Computed values

We ran DFT-PBEsol on Au3InSc2 [P-3m1] and found that its density of states within about 0.4 eV of the Fermi energy is 0.509 states/eV per atom.